{"formula": "intermetallic Hf2MnZn3", "sg": "R-3m", "xc": "r2SCAN", "ΔE_f [eV/atom]": -0.28}
{"formula": "YIn3O3", "sg": "I4132", "xc": "r2SCAN", "ΔE_f [eV/atom]": -1.72}